Simulation summary

compound & space group & method & highest linear electro-optical (Pockels) coefficient [pm/V] & (n³r)_max [pm/V] & largest electro-optic n³r normalised to the permittivity along the field [pm/V] \\
\hline
HgMgS2 & P3m1 & r2SCAN & 7.66 & 108 & 9.15 \\